Computed values

Within r²SCAN on HSE06 geometries, Al on Ga's site next to a vacancy of Ga in wurtzite GaN [P63mc] (charge -1, spin 1, about C1 symmetry, nucleus: Ga with 4 N at 1.93 to 1.98 Å, 1.93 Å from the atom with the most spin) is found to have a ⁶⁹Ga quadrupolar coupling constant C_Q of 16.4 MHz and a net spin within the atom's Voronoi cell of -0.007 electrons.

A complex of an Al atom occupying a Ga lattice site and an O interstitial (Al(Ga)–O(i)) in β-Ga2O3 (charge -1, spin 1/2, on the Ga site with 6 O at a mean 2.00 Å, about C1 symmetry, nucleus: Ga with 5 O at 1.87 to 2.00 Å, 2.0 Å from the atom with the most spin) was studied in PBEsol on HSE06 geometries (remark: this charge is never the stable one), where its ⁶⁹Ga quadrupolar coupling constant C_Q equals -16.6 MHz and its net spin within the atom's Voronoi cell equals -0.007 electrons.